Relaxed structures from a DFT study of the reaction PCl3(g) → PCl2* + Cl* (dissociative adsorption; PCl2 goes to the Ge adatom and Cl to the Ge rest atom) at an adatom and the nearest rest atom (bare Ge and bare Ge) on clean Ge(111)-2×2 with adatoms

They can include metastable forms and reference structures, such as a clean host or a free molecule. Learned potentials proposed many of the starting structures, and made any amorphous part.

A slab (Cl3Ge99H12P), relaxed in r2SCAN+rVV10 with the first 36 atoms held:
115
Lattice="13.8573 0 0 6.9286 12.0007 0 0 0 30" pbc="T T F"
H 0 0 6
H 6.929 0 6
H 3.464 2 6
H 10.393 2 6
H 6.929 4 6
H 13.857 4 6
H 3.464 6 6
H 10.393 6 6
H 6.929 8.001 6
H 13.857 8.001 6
H 10.393 10.001 6
H 17.322 10.001 6
Ge 0 0 7.54
Ge 6.929 0 7.54
Ge 3.464 2 7.54
Ge 10.393 2 7.54
Ge 6.929 4 7.54
Ge 13.857 4 7.54
Ge 3.464 6 7.54
Ge 10.393 6 7.54
Ge 6.929 8.001 7.54
Ge 13.857 8.001 7.54
Ge 10.393 10.001 7.54
Ge 17.322 10.001 7.54
Ge 2.309 0 8.357
Ge 9.238 0 8.357
Ge 5.774 2 8.357
Ge 12.703 2 8.357
Ge 2.309 4 8.357
Ge 9.238 4 8.357
Ge 5.774 6 8.357
Ge 12.703 6 8.357
Ge 9.238 8.001 8.357
Ge 16.167 8.001 8.357
Ge 5.774 10.001 8.357
Ge 12.703 10.001 8.357
Ge 2.305 0.008 10.807
Ge 5.774 2 10.76
Ge 12.711 2.001 10.807
Ge 2.305 3.993 10.807
Ge 9.233 4.009 10.808
Ge 5.783 6.001 10.808
Ge 12.703 6 10.76
Ge 9.234 7.993 10.808
Ge 16.163 8.008 10.807
Ge 5.774 10.001 10.76
Ge 12.711 10.001 10.807
Ge 16.163 11.994 10.807
Ge 4.631 0.019 11.597
Ge 8.061 1.999 11.596
Ge 4.631 3.98 11.596
Ge 11.56 4.019 11.596
Ge 14.99 6 11.597
Ge 4.63 8.019 11.596
Ge 11.56 7.98 11.595
Ge 8.061 10 11.595
Ge 18.488 11.981 11.595
Ge 1.155 2 11.668
Ge 8.084 6 11.672
Ge 15.012 10.001 11.667
Ge 4.659 0.071 14.047
Ge 7.997 2 14.046
Ge 4.66 3.926 14.045
Ge 11.589 4.072 14.047
Ge 14.927 6.002 14.047
Ge 11.591 7.927 14.046
Ge 18.516 8.074 14.046
Ge 7.997 10.003 14.045
Ge 18.518 11.927 14.045
Ge 15.011 2.002 14.142
Ge 8.083 6.002 14.149
Ge 15.011 10.002 14.142
Ge 10.391 1.997 14.481
Ge 3.465 5.998 14.482
Ge 10.391 9.997 14.482
Ge 0.004 0.008 15
Ge 3.456 1.999 15
Ge 6.931 4.004 15
Ge 13.861 3.994 15.001
Ge 10.389 6 15.001
Ge 6.93 7.998 14.999
Ge 13.863 8.008 15.001
Ge 17.313 10.001 14.999
Ge 13.859 11.994 15
Ge 10.388 2.026 16.872
Ge 17.319 6.018 16.873
Ge 10.389 10.018 16.873
Ge 6.84 0.151 17.501
Ge 3.631 2.006 17.501
Ge 6.837 3.857 17.497
Ge 13.776 4.155 17.502
Ge 10.567 6.012 17.498
Ge 13.773 7.861 17.501
Ge 6.84 8.159 17.495
Ge 17.489 10.017 17.499
Ge 20.692 11.866 17.5
Ge 9.286 0.103 18.024
Ge 12.596 2.012 18.029
Ge 9.283 3.93 18.035
Ge 2.366 4.096 18.026
Ge 5.678 6.007 18.03
Ge 16.22 7.924 18.032
Ge 9.285 8.092 18.028
Ge 12.597 10.003 18.028
Ge 9.282 11.92 18.032
Ge 5.771 2.001 18.763
Ge 12.707 6.007 18.763
Ge 19.627 10.011 18.762
Ge 10.386 2.011 19.462
Ge 3.474 6.006 19.462
Ge 10.385 9.997 19.462
P 8.08 6.005 20.577
Cl 7.168 4.418 21.526
Cl 9.912 6.011 21.523
Cl 7.161 7.591 21.522

A slab (Cl3Ge99H12P), relaxed in r2SCAN+rVV10 with the first 36 atoms held:
115
Lattice="13.8573 0 0 6.9286 12.0007 0 0 0 30" pbc="T T F"
H 0 0 6
H 6.929 0 6
H 3.464 2 6
H 10.393 2 6
H 6.929 4 6
H 13.857 4 6
H 3.464 6 6
H 10.393 6 6
H 6.929 8.001 6
H 13.857 8.001 6
H 10.393 10.001 6
H 17.322 10.001 6
Ge 0 0 7.54
Ge 6.929 0 7.54
Ge 3.464 2 7.54
Ge 10.393 2 7.54
Ge 6.929 4 7.54
Ge 13.857 4 7.54
Ge 3.464 6 7.54
Ge 10.393 6 7.54
Ge 6.929 8.001 7.54
Ge 13.857 8.001 7.54
Ge 10.393 10.001 7.54
Ge 17.322 10.001 7.54
Ge 2.309 0 8.357
Ge 9.238 0 8.357
Ge 5.774 2 8.357
Ge 12.703 2 8.357
Ge 2.309 4 8.357
Ge 9.238 4 8.357
Ge 5.774 6 8.357
Ge 12.703 6 8.357
Ge 9.238 8.001 8.357
Ge 16.167 8.001 8.357
Ge 5.774 10.001 8.357
Ge 12.703 10.001 8.357
Ge 2.303 0.009 10.811
Ge 5.77 2 10.757
Ge 12.708 2 10.808
Ge 9.238 4.007 10.806
Ge 16.16 3.992 10.811
Ge 5.781 6.001 10.812
Ge 12.703 6.003 10.756
Ge 9.234 7.998 10.808
Ge 16.163 8.003 10.807
Ge 5.774 9.999 10.757
Ge 12.71 10.001 10.811
Ge 16.167 11.995 10.806
Ge 4.628 0.021 11.601
Ge 8.052 1.999 11.583
Ge 4.629 3.978 11.601
Ge 11.567 4.028 11.592
Ge 14.987 5.998 11.602
Ge 4.63 8.021 11.601
Ge 11.559 7.979 11.601
Ge 8.058 10.002 11.602
Ge 18.495 11.972 11.594
Ge 15.009 2 11.673
Ge 8.088 6.002 11.658
Ge 15.017 9.998 11.658
Ge 8.024 2.001 14.02
Ge 11.587 4.064 14.031
Ge 18.515 11.938 14.033
Ge 4.659 0.066 14.06
Ge 4.659 3.935 14.059
Ge 8.098 6.017 14.128
Ge 14.918 5.991 14.058
Ge 11.584 7.916 14.056
Ge 18.512 8.086 14.057
Ge 7.99 10.012 14.059
Ge 15.026 9.986 14.128
Ge 14.997 2.001 14.152
Ge 10.402 2 14.493
Ge 17.316 6.008 14.483
Ge 10.388 9.991 14.483
Ge 13.847 0.011 15.027
Ge 3.448 2 14.999
Ge 6.953 4.015 14.954
Ge 13.847 3.989 15.026
Ge 10.389 5.983 15.015
Ge 6.929 7.994 14.998
Ge 13.859 8.007 14.998
Ge 17.318 10.018 15.018
Ge 13.882 11.986 14.954
Ge 10.393 2.007 16.828
Ge 17.281 6.028 16.877
Ge 10.352 9.999 16.878
Ge 6.959 4.012 17.444
Ge 13.891 11.996 17.445
Ge 3.447 2.007 17.514
Ge 13.726 4.123 17.535
Ge 10.55 5.982 17.523
Ge 13.76 7.847 17.501
Ge 6.836 8.161 17.501
Ge 17.477 10.031 17.525
Ge 20.651 11.885 17.536
Ge 5.631 6.038 18.038
Ge 16.2 7.945 18.039
Ge 9.275 8.066 18.034
Ge 12.56 9.969 18.039
Ge 9.373 0.168 18.119
Ge 12.504 2.003 18.114
Ge 9.37 3.842 18.119
Ge 16.17 4.151 18.088
Ge 9.238 11.862 18.094
Ge 5.795 2.002 18.176
Ge 12.692 6.007 18.772
Ge 19.622 9.996 18.772
Ge 17.307 6.049 19.488
Ge 10.378 9.955 19.488
Ge 10.396 2.006 19.687
P 6.454 2.003 20.446
Cl 5.375 0.394 21.183
Cl 5.37 3.609 21.183
Cl 10.384 2.007 21.877

A slab (Cl3Ge99H12P), relaxed in r2SCAN+rVV10 with the first 36 atoms held:
115
Lattice="13.8573 0 0 6.9286 12.0007 0 0 0 30" pbc="T T F"
H 0 0 6
H 6.929 0 6
H 3.464 2 6
H 10.393 2 6
H 6.929 4 6
H 13.857 4 6
H 3.464 6 6
H 10.393 6 6
H 6.929 8.001 6
H 13.857 8.001 6
H 10.393 10.001 6
H 17.322 10.001 6
Ge 0 0 7.54
Ge 6.929 0 7.54
Ge 3.464 2 7.54
Ge 10.393 2 7.54
Ge 6.929 4 7.54
Ge 13.857 4 7.54
Ge 3.464 6 7.54
Ge 10.393 6 7.54
Ge 6.929 8.001 7.54
Ge 13.857 8.001 7.54
Ge 10.393 10.001 7.54
Ge 17.322 10.001 7.54
Ge 2.309 0 8.357
Ge 9.238 0 8.357
Ge 5.774 2 8.357
Ge 12.703 2 8.357
Ge 2.309 4 8.357
Ge 9.238 4 8.357
Ge 5.774 6 8.357
Ge 12.703 6 8.357
Ge 9.238 8.001 8.357
Ge 16.167 8.001 8.357
Ge 5.774 10.001 8.357
Ge 12.703 10.001 8.357
Ge 2.305 0.008 10.807
Ge 5.774 2.001 10.76
Ge 12.711 2 10.806
Ge 2.305 3.993 10.808
Ge 9.233 4.009 10.807
Ge 5.783 6.001 10.808
Ge 12.704 6 10.76
Ge 9.234 7.992 10.808
Ge 16.162 8.008 10.807
Ge 5.774 9.999 10.76
Ge 12.712 10.001 10.807
Ge 16.162 11.993 10.808
Ge 4.631 0.019 11.594
Ge 8.061 2 11.597
Ge 4.632 3.98 11.597
Ge 11.56 4.019 11.594
Ge 14.991 6 11.597
Ge 4.63 8.019 11.597
Ge 11.56 7.98 11.594
Ge 8.061 9.999 11.596
Ge 18.488 11.979 11.595
Ge 1.154 2 11.668
Ge 8.083 5.999 11.671
Ge 15.013 9.999 11.67
Ge 4.66 0.074 14.044
Ge 7.998 2.002 14.048
Ge 4.663 3.926 14.048
Ge 11.59 4.073 14.044
Ge 14.928 6.002 14.049
Ge 11.592 7.926 14.044
Ge 18.517 8.074 14.048
Ge 7.997 10 14.047
Ge 18.519 11.925 14.046
Ge 15.008 2.001 14.142
Ge 8.082 6 14.146
Ge 15.012 10 14.145
Ge 10.394 1.996 14.474
Ge 3.466 5.997 14.481
Ge 10.393 9.997 14.471
Ge 0.003 0.006 15.001
Ge 3.453 2 14.994
Ge 6.932 4.006 15.01
Ge 13.86 3.995 15.001
Ge 10.387 5.999 14.996
Ge 6.931 7.993 15.003
Ge 13.861 8.006 15.004
Ge 17.313 10 15.005
Ge 13.861 11.994 14.999
Ge 10.386 2.019 16.866
Ge 17.323 6.02 16.874
Ge 10.391 10.033 16.861
Ge 6.84 0.149 17.5
Ge 3.621 2.011 17.492
Ge 6.838 3.858 17.514
Ge 13.77 4.156 17.504
Ge 10.557 6.014 17.493
Ge 13.765 7.86 17.507
Ge 6.841 8.151 17.505
Ge 17.486 10.011 17.508
Ge 20.694 11.861 17.503
Ge 9.287 0.101 18.023
Ge 12.597 2.008 18.024
Ge 9.287 3.923 18.026
Ge 16.218 4.102 18.024
Ge 5.672 6.004 18.043
Ge 16.214 7.918 18.034
Ge 9.291 8.107 17.997
Ge 12.594 10.006 18.028
Ge 9.283 11.923 18.032
Ge 5.756 1.994 18.751
Ge 12.691 6.005 18.763
Ge 19.63 10.004 18.764
Ge 10.397 2.011 19.457
Ge 3.465 6.002 19.467
Ge 10.386 10 19.456
Cl 8.853 6.381 21.002
Cl 7.346 3.647 21.53
P 9.14 4.564 21.942
Cl 8.856 5.115 23.905
